First-principles data

Task: estimate the harmonic transition-state theory on r2SCAN+rVV10//rev-vdW-DF2 result for the reaction Ti(N(CH3)2)2Cl2* + H* → Ti(N(CH3)2)Cl2* + HN(CH3)2* on Al-terminated Al3Ti(110) (remark: the same calculation in rev-vdW-DF2 missed its lab check on barriers).
Answer: common logarithm of the rate constant of the forward reaction in s⁻¹ per site, at 200 °C and unit coverages 0.9, common logarithm of the rate constant of the forward reaction in s⁻¹ per site, at 300 °C and unit coverages 3.4, common logarithm of the rate constant of the forward reaction in s⁻¹ per site, at 400 °C and unit coverages 5.1 and log10 of the site-normalized backward rate constant in s⁻¹ at unit coverages, 300 °C 2.0

Q: What does harmonic transition-state theory on optB88-vdW//rev-vdW-DF2 give for cyclo[C(CF3)CHC(CF3)OSiHO]* + * → cyclo[C(CF3)CHC(CF3)OSiO]* + H* over Ir(211) (remark: the same calculation in rev-vdW-DF2 missed its lab check on barriers; the saddle is mainly another motion than the bond's breaking)?
A: The base-10 logarithm of the forward reaction rate constant in s⁻¹ at 200 °C is 8.6, the base-10 logarithm of the forward reaction rate constant in s⁻¹ at 300 °C is 9.4, the base-10 logarithm of the forward reaction rate constant in s⁻¹ at 400 °C is 9.9 and the log10 of the site-normalized backward rate constant in s⁻¹ at unit coverages, 300 °C is 3.9.

Q: What does harmonic transition-state theory on optB88-vdW//rev-vdW-DF2 give for the reaction CCHC* → CHC* + C* on Rh(111) precovered with 13.9 O per nm² (1.01 nm² cell) (remark: the same calculation in rev-vdW-DF2 missed its lab check on clean surfaces' barriers; the surface itself rearranges; the layer rearranges into a higher form than its reference, and a lower one may exist; an adsorbed state may be short-lived; the saddle has no imaginary mode on a rigid slab; the barrier may be too low, as DFT didn't follow the whole path)?
A: The base-10 logarithm of the forward reaction rate constant in s⁻¹ at 200 °C is -7.6, the base-10 logarithm of the forward reaction rate constant in s⁻¹ at 300 °C is -3.8 and the base-10 logarithm of the forward reaction rate constant in s⁻¹ at 400 °C is -1.2.

Q: What does harmonic transition-state theory on r2SCAN+rVV10//rev-vdW-DF2 give for the reaction Mo((CH3)3CN)2Cl2* + H* → Mo((CH3)3CN)2Cl* + HCl* on Mo(110) (remark: the same calculation in rev-vdW-DF2 missed its lab check on barriers; probably too high; only an estimate, as no saddle converged)?
A: The common logarithm of the rate constant of the forward reaction in s⁻¹ per site, at 200 °C and unit coverages is -11.7, the common logarithm of the rate constant of the forward reaction in s⁻¹ per site, at 300 °C and unit coverages is -6.9, the common logarithm of the rate constant of the forward reaction in s⁻¹ per site, at 400 °C and unit coverages is -3.6 and the log10 of the site-normalized backward rate constant in s⁻¹ at unit coverages, 300 °C is 13.1.